the aqueous cleavage of the Si-C bond of Si(OH)F2-CH2SiH3 (a cluster model of SiC or SiCO) by H3PO4, 3 further explicit waters, etchant at 1 mol/L, associative path by ωB97M-V/SMD//B3LYP-D4 (remark: this method missed its lab check) => gas-phase electronic term ΔE‡_gas of the Gibbs energy of activation at 25 °C 23.1 kJ/mol, contribution of implicit solvation to the free energy of activation at 25 °C 73.1 kJ/mol, ZPE contribution to ΔG‡ at 25 °C 4.4 kJ/mol, thermal enthalpy correction to ΔG‡ (excluding ZPE) at 25 °C -6.2 kJ/mol, entropy term (-TΔS) of the free energy barrier at 25 °C 69.7 kJ/mol
the aqueous cleavage of the Si-N bond of SiF3-NHCH3 (a cluster model of SiCN) by OH⁻, 3 further explicit waters, etchant at 1 mol/L, associative path by ωB97M-V/SMD//B3LYP-D4 (remark: this method missed its lab check; ωB97M-V's Si-N barriers are far below those from measured etch rates) => gas-phase electronic term ΔE‡_gas of the Gibbs energy of activation at 25 °C 100.5 kJ/mol, contribution of implicit solvation to the free energy of activation at 25 °C -42.5 kJ/mol, ZPE contribution to ΔG‡ at 25 °C -15.6 kJ/mol, thermal enthalpy correction to ΔG‡ (excluding ZPE) at 25 °C -0.8 kJ/mol, entropy term (-TΔS) of the free energy barrier at 25 °C -1.1 kJ/mol